{"formula": "ordered Si0.5Sn0.5", "sg": "P-6m2", "case": "(0001) in-plane biaxial strain of -1.6%", "xc": "PBEsol", "bulk modulus [GPa]": 69}